In2ScAl2N5 (I-4m2), on the lattice of In2GaAl2N5
functional: PBEsol
hole conductivity effective mass (directional harmonic mean): 0.842 m_e

HgZnSSe (No. 186)
functional: vdW-DF-C09
hole conductivity effective mass (directional harmonic mean): 0.107 m_e